| Formula | Space group | System | Functional | Result |
|---|---|---|---|---|
| tetragonal NaKCoF4 | I4mm | - | GGA-PBEsol | average volume per atom 14.1 Å^3/atom |
| trigonal V2CN | P-3m1 | spins alternating (10-10) planes | GGA-PBEsol | net spin moment 0.00 μB per atom |